Calculated properties

Ca2AgSn3 (space group Cm) by DFT (r2SCAN) -> density of states at the Fermi energy 0.39 per eV per atom
Ba3Au3In8 (space group Immm) by DFT (r2SCAN) -> density of states at the Fermi energy 0.42 per eV per atom
Zn2Ga5Al5 (space group C2/m) by DFT (r2SCAN) -> density of states at the Fermi energy 0.35 per eV per atom
Sc3Cu2Zn (space group P-3m1) by DFT (r2SCAN) -> density of states at the Fermi energy 0.63 per eV per atom
Sr2Pt3CuGe4 (space group P-4m2) by DFT (r2SCAN) -> density of states at the Fermi energy 0.41 per eV per atom
LaRu2SnP (space group P4/nmm) by DFT (r2SCAN) -> density of states at the Fermi energy 0.70 per eV per atom
La3Ru2Sn7 (space group Cmmm) by DFT (r2SCAN) -> density of states at the Fermi energy 0.56 per eV per atom
La2RhPd (space group P21/m) by DFT (r2SCAN) -> density of states at the Fermi energy 0.60 per eV per atom
TiV2W (space group F-43m) by DFT (r2SCAN) -> density of states at the Fermi energy 0.93 per eV per atom
CaTi2Pt2 (space group I4/mmm) by DFT (r2SCAN) -> density of states at the Fermi energy 0.53 per eV per atom
La6NiRuIn2 (space group R-3) by DFT (r2SCAN) -> density of states at the Fermi energy 0.83 per eV per atom
ScZnGa (space group P63/mmc) by DFT (r2SCAN) -> density of states at the Fermi energy 0.61 per eV per atom